First-principles data

Task: estimate the r²SCAN result for NbRh4Zn2Ga (P4/mmm).
Answer: shear elastic modulus 76.3 GPa and elastic modulus 205 GPa